HSE06 on r2SCAN geometries run on SiGe (F-43m) with V on 6.25% of the Ge sites (1.5×10²¹ cm⁻³), ordered alloy, periodic array of neutral dopants, at the undoped r2SCAN lattice, no spin-orbit coupling (remark: not checked against measurements; its carriers are neither clearly free nor bound; the valence band edge is ill-defined) finished: ε̄_d(maj) − EV of the V d level in the conduction band, majority spin = 1.50 eV, bottom of the majority-spin V d level in the conduction band, above the valence band edge = 1.46 eV, top of the V d level for majority spin inside the conduction band, VBM-referenced = 1.58 eV, occupation of the majority-spin V d level in the conduction band = 0.0 %, localisation on the V atom of the majority-spin V d band in the conduction band = 51 %